Calculated properties

Q: What does DFT-HSE06 give for inverse spinel Mg2SnO4 (Imma)?
A: The volume per atom is 12 Å^3/atom.

Q: What does DFT-r2SCAN give for CsPd2Sb (P4/nmm)?
A: The volume per atom is 33 Å^3/atom.

Task: estimate the DFT-r2SCAN result for Ba4Hf3O10(001) surface (I4/mmm).
Answer: surface formation energy 0.6 J/m²

Q: What does DFT-r2SCAN give for Fe5Co3 (Im-3m)?
A: The B_0 is 206 GPa.

Q: What does HSE06 with spin-orbit coupling where it matters, at 300 K give for Cd2AuGaSe4 (Cm)?
A: The HSE06 electron DOS mass is 0.11 m_0.

Q: What does DFT-r2SCAN give for Cu5Au (Cmmm) (wavelength: 1550, thickness: 10)?
A: The minimum plasma energy over polarizations is 7.96 eV, the principal plasma energy ratio ħω_p,mid/ħω_p,max is 0.97, the optical reflectivity at a wavelength of 1550 nm is 96 %, the plasmonic FOM (−Re ε/Im ε) at 1550 nm is 4.61, the CIELAB lightness is 85 and the redness (a*) is 0.00.

Q: What does r2SCAN with independent particles and HSE06's gap, where absorption reaches 1 per μm give for InAl2N3 (Cmc21) (gap: HSE06, wavelength: 589, thickness: 500)?
A: The photon energy at which the absorption coefficient reaches 1 μm⁻¹ is 3.56 eV.

Task: estimate the HSE06 with independent particles, at long wavelengths result for Sr6SnO8 (Fm-3m).
Answer: long-wavelength birefringence in the independent-particle approximation with HSE06 bands 0.000 and long-wavelength refractive index (HSE06-IPA) 1.77